Computed values

DFT-r2SCAN predicts that rhombohedral GaCdAsTe (space group R3m, #160) has an E_f of -0.38 eV/atom.
DFT-PBEsol predicts that tetragonal Rb2TeBr5Cl (space group I4, #79) has a mean atomic volume of 33.7 Å3/atom.
HISS predicts that FeGa2Te4 (space group P-42m) (-3.6% uniaxial strain along [001]) (remark: not the ground state) has a mean atomic volume of 30.3 Å3/atom.
evGW0@r²SCAN gives monoclinic Pb2Sn2S2TeSe (space group Pm, #6) (uniaxial strain ε = -1.2% along [100]) a calculated smallest valence-to-conduction band gap at the same k-point of 1.336 eV.
DFT-r2SCAN gives rock-salt barium monoxide (pressurized to 8 GPa) a lattice parameter along the a axis of 5.386 Å, a D_calc of 6.517 g/cm^3, an average nearest-neighbor distance ⟨dNN⟩ of 2.693 Å, a shortest Ba nearest-neighbour distance of 2.693 Å, a distance from barium to the furthest atom in its first coordination sphere of 2.693 Å and a relative volume variation of -8.290 %. Experimentally, BaO (rock salt, Fm-3m) at ambient pressure has a = 5.53 Å and a density of 5.992 g/cm³ (298 K, X-ray density).
DFT-PBEsol predicts that monoclinic ScSb2Se2S2Br (space group C2/m, #12) has a total (electronic + ionic) dielectric constant of 42.8.
DFT-HSE06 predicts that tetragonal Cu2Rh4Zr5Hf (space group I4mm, #107) ((110)-plane biaxial strain: +4.5%) has a calculated band gap of 0.00 eV.
DFT-PBEsol gives tetragonal ZnPd3Ag2 (space group P4/mmm, #123) a resistivity–mean free path product in the basal plane of 10.21 10⁻¹⁶ Ω m², a c-axis resistivity–mean free path product of 12.89 10⁻¹⁶ Ω m², a ν_VRH of 0.363, a polycrystalline longitudinal sound velocity of 4.459 km s⁻¹, a speed of sound (shear waves, polycrystal) of 2.066 km s⁻¹ and a θD from elastic constants of 281.4 K.